Calculated properties

## tetragonal Ta3VMo2 intermetallic [P4/mmm]
DFT (r2SCAN) results
reflectivity (450 nm): 50 %
reflectivity (550 nm): 50 %
reflectivity (633 nm): 53 %
reflectivity (650 nm): 54 %

## tetragonal lanthanum rhodium arsenide LaRh4As3 [P4/mmm]
DFT (r2SCAN) results
average atomic basin volume of lanthanum from Bader analysis: 22.3 Å3
average atomic basin volume of rhodium from Bader analysis: 17.0 Å3
average atomic basin volume of arsenic from Bader analysis: 17.5 Å3